DFT results

1. cubic CdS [F-43m], Bi substituting for Cd: r²SCAN d_min(Bi–S), q = 0 2.67 Å, Bi off-site displacement, q = 0 0.73 Å